Computed values

When interstitial potassium in stibnite (antimony trisulfide) is calculated with DD-RSH-CAM, the shortest K–S separation, defect charge +1 is 2.87 angstrom.